Task: estimate the PBE0-D3(BJ)//ωB97X-D3(BJ) result for the gas-phase dissociative ionization e⁻ + NiMe2(cod) → NiMe2⁺ + cod + 2 e⁻ (cod: 1,5-cyclooctadiene) (remark: not checked against measurements).
Answer: thermodynamic threshold energy at 0 K 9.04 eV

Task: estimate the ωB97M-V//r2SCAN+rVV10 result for the reaction C2H5* + H* → C2H6(g) (recombinative desorption) at two top atoms that face each other across a trough (In-C2H5 and P-H) on otherwise clean InP(110) surface (in-plane supercell area 1.47 nm²) (remark: r2SCAN+rVV10 missed its lab check on barriers).
Answer: activation energy Ea 1.36 eV and reverse barrier from the adsorbed products 2.15 eV

Q: What does ωB97M-V with measured sublimation enthalpies and rev-vdW-DF2's formation energy of the solid give for the reaction Co(iPr-amd)2(g) + 2 SiH4(g) → CoSi2(s) + 4 CH3CCH(g) + 2 CH3CN(g) + 10 H2(g) + N2(g) (iPr-amd: N,N'-diisopropylacetamidinate) (remark: this method missed its lab check)?
A: The enthalpy of reaction at 298 K is 9.37 eV.

Task: estimate the r2SCAN ΔSCF on r2SCAN+rVV10 geometries result for a surface O atom (bonded to Si, and to Hf of the adsorbate; 0.4 Å below the adsorbate-free surface's top heavy atom) beside the adsorbed product of the step O-Hf(C5H5)(NMe2)2* + N2H4 → O-Hf(C5H5)(NMe2)(NHNH2)* + HNMe2 (earlier: HfCp(NMe2)3 binds at O-H and loses NMe2 as HNMe2) on α-cristobalite SiO2(101) with 4.9 single silanols per nm² (coverage 0.61 per nm²) (remark: its lab check passed, but had no case like this; the product may have lower forms).
Answer: O 1s core ionization energy (relative to the vacuum level of the surface with no adsorbate, calibrated using one experimental peak) 536.49 eV, O 1s core-level shift with respect to the substrate line -1.48 eV, initial-state part of BE(O 1s) − BE(substrate O 1s) -0.75 eV and final-state (screening) contribution to the O 1s binding energy shift from the substrate line -0.73 eV